Task: estimate the hybrid DFT (HSE06) result for orthorhombic BaIr2Ga5 (Immm) (remark: doubtful: it includes the strain energy of another functional's geometry).
Answer: ΔE_f -0.59 eV atom⁻¹

Task: estimate the DFT-PBEsol result for cubic LiTiIrSn (F-43m).
Answer: ΔE_f -0.72 eV atom⁻¹

Task: estimate the r²SCAN+rVV10 result for MnPtCoAl (F-43m).
Answer: ΔE_f -0.73 eV atom⁻¹

Q: What does DFT (r2SCAN) give for orthorhombic CoAlGe (Pnma)?
A: The ΔE_f is -0.26 eV atom⁻¹.

Q: What does PET-OMat-S (machine-learned potential) give for monoclinic In2Ga3AlAs6 (C2) (C2 order with 36% unlike pairs)?
A: The ΔE_f is -0.31 eV atom⁻¹.

Task: estimate the DFT (r2SCAN) result for tetragonal Hf4WIn3 (P4/mmm) (remark: doubtful: it includes the strain energy of another functional's geometry).
Answer: ΔE_f -0.15 eV atom⁻¹

Task: estimate the DFT (r2SCAN) result for tetragonal Hf4NbN4 (I4/m).
Answer: ΔE_f -1.75 eV atom⁻¹

Task: estimate the BLYP result for orthorhombic Ti2NbN3 (Immm) (remark: doubtful: it includes the strain energy of another functional's geometry).
Answer: ΔE_f -1.41 eV atom⁻¹

Q: What does rev-vdW-DF2 give for trigonal Pt2ZnPb2 (P-3m1)?
A: The ΔE_f is -0.21 eV atom⁻¹.

Task: estimate the DFT (r2SCAN) result for trigonal Hg5ZnS3Se3 (P3m1) (remark: doubtful).
Answer: ΔE_f -0.31 eV atom⁻¹

Task: estimate the DFT-PBEsol result for tetragonal Ir4MgZnTi2 (I4/mmm).
Answer: ΔE_f -0.67 eV atom⁻¹

Q: What does hybrid DFT (HSE06) give for orthorhombic Pd4NiCoSn2 (Pmmm)?
A: The ΔE_f is -0.49 eV atom⁻¹.

Q: What does DFT-PBEsol give for cubic TiRhCoZn (F-43m)?
A: The ΔE_f is -0.56 eV atom⁻¹.

Task: estimate the DFT (r2SCAN) result for trigonal LaNiO6Br (P312) (remark: not the ground state; doubtful: two programs disagree under PBEsol).
Answer: ΔE_f -1.14 eV atom⁻¹

Task: estimate the SevenNet-l3i5 (machine-learned potential) result for monoclinic Zr4Te3Se5 (Pm).
Answer: ΔE_f -1.10 eV atom⁻¹

Task: estimate the RPA@PBEsol result for tetragonal VCo (P4/nmm) (remark: doubtful: it includes the strain energy of another functional's geometry).
Answer: ΔE_f -0.11 eV atom⁻¹

Task: estimate the PET-OMat-S (machine-learned potential) result for AuCu2Ag (P4/mmm).
Answer: ΔE_f 0.00 eV atom⁻¹

Task: estimate the PET-MAD-S 1.6 (machine-learned potential) result for trigonal MgZrN2 (P3m1).
Answer: ΔE_f -1.55 eV atom⁻¹

Task: estimate the r²SCAN+rVV10 result for A15 V3Pd (Pm-3n).
Answer: ΔE_f -0.15 eV atom⁻¹

Task: estimate the DFT-PBEsol result for monoclinic Si5GeP8 (Cc).
Answer: ΔE_f 0.01 eV atom⁻¹

Q: What does hybrid DFT (HSE06) give for Ag3AsS3Te (R3m)?
A: The ΔE_f is -0.05 eV atom⁻¹.

Task: estimate the SCAN+rVV10 result for monoclinic WSn3S4Se4 (Pm) (remark: doubtful: it includes the strain energy of another functional's geometry).
Answer: ΔE_f -0.38 eV atom⁻¹

Q: What does PET-OMat-S (machine-learned potential) give for TiPd2NiGe2 (P-4m2)?
A: The ΔE_f is -0.38 eV atom⁻¹.

Q: What does hybrid DFT (HSE06) give for orthorhombic VAg2 (Immm) (remark: not the ground state; doubtful)?
A: The ΔE_f is 0.53 eV atom⁻¹.